Calculated properties

## lithium neodymium tetraphosphate in C2/c
hybrid DFT (HSE06) results
remark: 4f levels left out
calculated E$_g$: 8.12 eV

## Se$_3$Ta$_2$ in P2$_1$/m
hybrid DFT (HSE06) results
calculated E$_g$: 0.00 eV

## calcium orthovanadate in R-3m
hybrid DFT (HSE06) results
calculated E$_g$: 5.04 eV
experimental value: Ca3V2O8 (R3c): optical gap = 3.5 eV (fundamental absorption boundary, optical absorption)

## NaCeIrH₆ in F-43m, No. 216
DFT (r2SCAN) results
calculated E$_g$: 0.00 eV

## C$_{10}$H$_{11}$BrN$_4$ in P-1
r2SCAN+rVV10 results
calculated E$_g$: 3.57 eV

## cubic barium fluoride
DFT (r2SCAN) results
calculated E$_g$: 7.41 eV
experimental value: band gap = 10.6 eV

## Cs$_2$Mo$_3$O$_{12}$Te in P6$_3$
hybrid DFT (HSE06) results
calculated E$_g$: 3.88 eV

## Cu$_2$MgO$_4$ in P3m1
hybrid DFT (HSE06) results
calculated E$_g$: 0.00 eV

## BiNiO$_6$Sr$_2$ in P2$_1$/c
hybrid DFT (HSE06) results
calculated E$_g$: 0.68 eV

## CrNi$_6$Pd in P4/mmm
DFT (r2SCAN) results
calculated E$_g$: 0.00 eV

## CaO$_4$Pd$_2$ in I4$_1$/a
hybrid DFT (HSE06) results
calculated E$_g$: 0.00 eV

## C$_{12}$H$_{10}$CoN$_6$O$_6$ in P2$_1$/c
hybrid DFT (HSE06) results
calculated E$_g$: 3.79 eV

## C$_{22}$H$_{26}$CuF$_6$N$_6$O$_2$Si in P-1
hybrid DFT (HSE06) results
calculated E$_g$: 3.36 eV

## GeTa$_3$ in P4$_2$/n
DFT (r2SCAN) results
calculated E$_g$: 0.00 eV
experimental value: GeTa3 (A15 (Cr3Si type), Pm-3n): band gap = 0 eV (a metal, no gap)

## CrTe2F in R-3m
hybrid DFT (HSE06) results
calculated E$_g$: 0.00 eV

## CaCl$_3$Na in R-3
r2SCAN+rVV10 results
calculated E$_g$: 6.27 eV

## Li$_2$MgO$_4$Pu in I-4m2
hybrid DFT (HSE06) results
calculated E$_g$: 3.73 eV

## CdCl$_2$I$_2$In$_2$ in C2/m
hybrid DFT (HSE06) results
calculated E$_g$: 2.76 eV

## BiLiPb$_2$Se$_4$ in P2/m
hybrid DFT (HSE06) results
calculated E$_g$: 0.38 eV

## calcium peroxide in I4/mmm
hybrid DFT (HSE06) results
calculated E$_g$: 5.04 eV

## In$_3$LaSe$_6$ in P2$_1$/m
r2SCAN+rVV10 results
calculated E$_g$: 0.71 eV

## L12 triuranium silicide
DFT (r2SCAN) results
calculated E$_g$: 0.00 eV
experimental value: U3Si (I4/mcm): band gap = 0 eV (metallic, no gap)

## CaIrLa$_2$O$_6$ in P2$_1$/c
hybrid DFT (HSE06) results
calculated E$_g$: 1.54 eV

## Co$_2$F$_8$NaZn in Cmmm
r2SCAN+U results
calculated E$_g$: 0.11 eV

## tavorite lithium manganese hydroxyphosphate
hybrid DFT (HSE06) results
calculated E$_g$: 2.63 eV

## Br$_6$KNbRb in P-31c
hybrid DFT (HSE06) results
calculated E$_g$: 1.50 eV

## Ag$_2$AlAu$_5$ in Pbam
hybrid DFT (HSE06) results
calculated E$_g$: 0.00 eV

## C$_9$H$_{11}$Br$_2$NO$_2$ in P-1
hybrid DFT (HSE06) results
calculated E$_g$: 4.08 eV

## Ag$_2$F$_8$PbTi in P2/m
hybrid DFT (HSE06) results
calculated E$_g$: 3.52 eV

## FeLuO$_3$Rb in Cmcm
hybrid DFT (HSE06) results
calculated E$_g$: 2.43 eV

## Ho(CO$_3$)(OH) in P2$_1$2$_1$2$_1$
DFT (r2SCAN) results
remark: 4f levels left out
calculated E$_g$: 6.03 eV

## NbS$_4$Se$_2$V$_2$ in P3m1
r2SCAN+rVV10 results
calculated E$_g$: 0.00 eV